Computed values

At the DD-RSH-CAM level, trigonal zirconium molybdate (space group P-3m1) (uniaxial strain ε = +1% along [1-100]) shows a calculated minimum direct band gap of 6.262 eV.
According to HISS, trigonal Co2Ga2Se5 (space group P-3m1) (at 4.5 GPa) has a maximum local spin moment of 1.409 μ_B.
According to GGA-PBEsol, rhombohedral tricobalt carbide (space group R-3c) has a ΔE_f of 0.1 eV per atom. Experiment gives Co3C (Pnma) a formation enthalpy of 4 kcal/mol (298 K).
At the HSE level, orthorhombic Mn2Fe3Pt2Ni (space group Pmm2) (remark: not the ground state; doubtful: it relaxed to a cell whose proportions differ from the given one's by over 8%) shows a ΔE_f of -0.4 eV per atom.